Q: What does DFT-PBE give for Y3FeO6 (Cmc21, orthorhombic)?
A: The magnetic moment is 0.00 μB/atom.

Task: estimate the r²SCAN+rVV10 result for ordered K0.2Li0.8Br (P21, monoclinic).
Answer: magnetic moment 0.00 μB/atom

Task: estimate the DFT-HSE06 result for PaU2Se6 (P-62m, hexagonal).
Answer: magnetic moment 0.56 μB/atom

Task: estimate the r²SCAN+rVV10 result for CsNb3Te3 (P63/m, hexagonal).
Answer: magnetic moment 0.00 μB/atom

Task: estimate the DFT-PBE result for NiAl2 (I4/mcm, tetragonal).
Answer: magnetic moment 0.00 μB/atom

Task: estimate the DFT-HSE06 result for Rb2LiLu(BO3)2 (P-3m1).
Answer: magnetic moment 0.00 μB/atom

Task: estimate the DFT-PBE result for NaMnTiI7 (P63mc, hexagonal).
Answer: magnetic moment 0.00 μB/atom

Q: What does DFT-r2SCAN give for RbICl2 (Pa-3, cubic)?
A: The magnetic moment is 0.00 μB/atom.

Task: estimate the DFT-r2SCAN result for Y3SbTe2Cl2 (Cmmm).
Answer: magnetic moment 0.00 μB/atom

Q: What does PBE0 give for elpasolite (K2NaAlF6)?
A: The magnetic moment is 0.00 μB/atom.

Task: estimate the r²SCAN+rVV10 result for Cs2MnS2 (Ibam).
Answer: magnetic moment 0.00 μB/atom

Q: What does r²SCAN+rVV10 give for LuSbTe (P4/nmm, tetragonal)?
A: The magnetic moment is 0.00 μB/atom.

Task: estimate the rev-vdW-DF2 result for Ba3N2 (R-3m, rhombohedral).
Answer: magnetic moment 0.00 μB/atom

Q: What does DFT-PBE give for rock-salt SrPo?
A: The magnetic moment is 0.00 μB/atom.

Task: estimate the DFT-PBE result for LuScIrPt (F-43m, cubic).
Answer: magnetic moment 0.00 μB/atom

Task: estimate the DFT-r2SCAN result for CaAuIn (Pnma, orthorhombic).
Answer: magnetic moment 0.00 μB/atom

Task: estimate the DFT-r2SCAN result for Li3MgPt2Sb2 (I-42d).
Answer: magnetic moment 0.00 μB/atom

Q: What does DFT-HSE06 give for MgBeF4 (I-4, tetragonal)?
A: The magnetic moment is 0.00 μB/atom.

Q: What does r²SCANh give for Cu3PSe2S2 (Pmn21, orthorhombic)?
A: The magnetic moment is 0.00 μB/atom.

Task: estimate the r²SCAN+U result for Li3FeF6 (R3) (remark: the magnetic order is undecided).
Answer: magnetic moment 0.00 μB/atom

Q: What does DFT-r2SCAN give for ordered Ta0.25Nb0.75B (Pmm2, orthorhombic)?
A: The magnetic moment is 0.00 μB/atom.

Q: What does DFT-r2SCAN give for ScPt2Ga (Pnma, orthorhombic)?
A: The magnetic moment is 0.00 μB/atom.

Task: estimate the DFT-PBE result for MnFe2S4 (I-4, tetragonal).
Answer: magnetic moment 0.71 μB/atom

Task: estimate the HSE06+D3 result for β-TiCl3.
Answer: magnetic moment 0.00 μB/atom